SnSi₅Ge₆ in P3m1, No. 156, -3% biaxial strain in the (0001) plane; DFT (r2SCAN); strain energy Es: 24.74 meV/atom; avg. in-plane stress (+ = tension): -6.367 GPa
carbon (C), nanosheet, +2% uniaxial strain in its plane, at right angles to a shortest lattice vector, other dimensions held; PET-MAD-S 1.6 (machine-learned potential); strain energy Es: 9.372 meV/atom; uniaxial stress (tension positive): 5.705 N/m
InScZnO4 in R3m, +3% uniaxial strain along [1-100]; MACE-MPA-0+D3(BJ) (machine-learned potential); strain energy Es: 4.761 meV/atom; stress along the uniaxial loading direction (positive for tension): 4.033 GPa
WMoN₂ in P3m1, No. 156, -1% biaxial strain in the (10-10) plane; PET-MAD-S 1.6 (machine-learned potential); strain energy Es: 3.355 meV/atom; avg. in-plane stress (+ = tension): -4.391 GPa
Hf₂ZrTiO₈ in C222, No. 21, +2.4% biaxial strain in the (001) plane; DFT (PBEsol); strain energy Es: 8.519 meV/atom; avg. in-plane stress (+ = tension): 4.368 GPa
Sc3In2N5 in R-3m, -0.75% biaxial strain in the (0001) plane; DFT (PBE); strain energy Es: 1.858 meV/atom; avg. in-plane stress (+ = tension): -3.292 GPa
AuInO2 in P63/mmc, +2.4% uniaxial strain along [11-20]; PET-OMat-S (machine-learned potential); strain energy Es: 2.860 meV/atom; stress along the uniaxial loading direction (positive for tension): 2.473 GPa
Rb₄PdPtC₄ in C2/m, No. 12, +4.5% shear strain between [010] and [100]; CHGNet 0.3.0 (machine-learned potential); strain energy Es: 1.123 meV/atom; shearing stress: 0.299 GPa
Ga₂AlAs₃ in Imm2, No. 44, +1.6% biaxial strain in the (001) plane; GFN1-xTB (tight binding); strain energy Es: 2.875 meV/atom; avg. in-plane stress (+ = tension): 1.182 GPa
Co3NiSi8 in Pm-3m, -3% biaxial strain in the (110) plane; GFN1-xTB (tight binding); strain energy Es: 17.97 meV/atom; avg. in-plane stress (+ = tension): -7.541 GPa
RuAl₂ in I4/mmm, No. 139, +1% biaxial strain in the (001) plane; optB88-vdW; strain energy Es: 2.656 meV/atom; avg. in-plane stress (+ = tension): 2.896 GPa
HfTi₃O₈ in Cmmm, No. 65, +1% biaxial strain in the (001) plane, other dimensions held; GFN1-xTB (tight binding); strain energy Es: 1.719 meV/atom; avg. in-plane stress (+ = tension): 2.815 GPa
PbSiC₂ in P3m1, No. 156, -2% biaxial strain in the (0001) plane; DFT (PBE); strain energy Es: 12.50 meV/atom; avg. in-plane stress (+ = tension): -7.145 GPa
TiSi₂O₆ in C2, No. 5, +0.75% biaxial strain in the (001) plane; PET-MAD-S 1.6 (machine-learned potential); strain energy Es: 0.338 meV/atom; avg. in-plane stress (+ = tension): 0.498 GPa
PbO, sheet, +1% biaxial strain in its plane; SevenNet-0 (machine-learned potential); strain energy Es: 1.373 meV/atom; mean in-plane 2D stress (positive = tensile): 0.521 N/m
cadmium metastannate (CdSnO₃) in C2/m, No. 12, +2% biaxial strain in the (001) plane, other dimensions held; MACE-MPA-0 (machine-learned potential); strain energy Es: 8.471 meV/atom; avg. in-plane stress (+ = tension): 4.567 GPa
tetragonal silicon disulfide in I4̄2d, No. 122, -0.8% biaxial strain in the (001) plane; revPBE+D3(BJ) (remark: doubtful: it relaxed to a cell whose proportions differ from the given one's by over 8%); strain energy Es: 0.210 meV/atom; avg. in-plane stress (+ = tension): -0.220 GPa
chromium trioxide (CrO₃) in Ama2, No. 40, +1.5% uniaxial strain along [001], other dimensions held; PBE+D3(BJ); strain energy Es: -0.060 meV/atom; stress along the uniaxial loading direction (positive for tension): 0.328 GPa
zinc-blende mercury selenide in F4̄3m, No. 216, +4.5% biaxial strain in the (001) plane; DFT (r2SCAN); strain energy Es: 11.90 meV/atom; avg. in-plane stress (+ = tension): 1.422 GPa
GeSi₂O₆ in C2, No. 5, +2.4% biaxial strain in the (001) plane, other dimensions held; SevenNet-l3i5 (machine-learned potential); strain energy Es: 3.699 meV/atom; avg. in-plane stress (+ = tension): 1.769 GPa
Ge₃Si in R3m, No. 160, -1.2% biaxial strain in the (11-20) plane; DFT (PBE); strain energy Es: 3.348 meV/atom; avg. in-plane stress (+ = tension): -1.984 GPa
molybdenum disulfide (MoS₂), nanosheet, +2.4% biaxial strain in its plane; Stillinger-Weber (force field); strain energy Es: 12.48 meV/atom; mean in-plane 2D stress (positive = tensile): 2.789 N/m
tantalum nickel sulfide (Ta₂NiS₅) in Cmcm, No. 63, +1% biaxial strain in the (010) plane; DFT-LDA; strain energy Es: 2.290 meV/atom; avg. in-plane stress (+ = tension): 1.987 GPa
RuFeTe₄ in P2/m, No. 10, +1% uniaxial strain along [010]; DFT-LDA; strain energy Es: 1.149 meV/atom; stress along the uniaxial loading direction (positive for tension): 1.742 GPa